Computed values

Q: What does PBEsol (partly with r2SCAN force constants) + T-matrix and Boltzmann transport give for a Fe substitutional on C (Fe$_{\mathrm{C}}$) in 3C-carborundum in F-43m (defect charge +1, 1 unpaired spin, Fe shifted off its lattice site, akin to an interstitial-vacancy complex, no phonon scattering by electrons or holes, 1E20 defects/cc) (remark: the same calculation in r2SCAN missed its lab check on dopants that give free carriers; leaves out scattering by the defect's spin or reorientation; may not be converged in the phonon mesh; from a small supercell, whose images affect the defect strongly; rough, as it relaxed to another structure than r2SCAN's; that move may be an artifact of one k-point; sensitive to a small gap between the defect's levels)?
A: The κ$_L$ (300 K, defect mass perturbation only) is 258 W/(m K).